Simulation summary

* half-Heusler CoHfSb: r2SCANh formation energy -0.7 eV per atom
* SmPd2Al3 [P6/mmm]: AM05 formation energy -0.9 eV per atom
* Ag3CuS2 [I41/amd]: r2SCAN+D3 formation energy -0.1 eV per atom
* EuCdGeSe4 [Ama2]: RPBE formation energy -0.8 eV per atom
* Bi7O5F11 [C2]: hybrid DFT (HSE06) (remark: it relaxed far from the starting structure) formation energy -2.0 eV per atom
* yellow-phase CsI3Sn: vdW-DF-cx formation energy -1.0 eV per atom
* KIn(TeO3)2 [Pnma]: DFT (PBEsol) formation energy -1.4 eV per atom
* Ga2S4Sr [Fddd]: HSE06+D3 formation energy -1.4 eV per atom
* C14 Fe2Sc [P6_3/mmc]: MS2 formation energy -0.1 eV per atom
* C2Ca [I4/mmm]: DFT-LDA formation energy 0.1 eV per atom [lab value: formation enthalpy = -62.7 kJ/mol, or -0.217 eV/atom (298 K)]
* RbBiGeS4 [P21/c]: hybrid DFT (HSE06) formation energy -0.7 eV per atom
* B2 PdAl [Pm-3m]: vdW-DF-cx formation energy -0.9 eV per atom [lab value: PdAl (phase not stated): formation enthalpy = -180 kJ/mol, or -0.95 eV/atom]
* Cl3HgTl [Pnma]: vdW-DF-cx formation energy -0.9 eV per atom
* B15Na [Imma]: r2SCAN+D3 formation energy -0.1 eV per atom
* B3 AlP: revPBE+D3 formation energy -0.5 eV per atom [lab value: formation enthalpy = -166.5 kJ/mol (single crystal, 298 K)]
* NaCl-type BaO: BEEF-vdW formation energy -2.6 eV per atom [lab value: formation enthalpy = -556.7 kJ/mol]